Calculated properties

| crystal | symmetry | method | average volume per atom [Å³/atom] |
|---|---|---|---|
| PSSe2Zn | P-1, #2 | r2SCAN+D3(BJ) | 21.7 |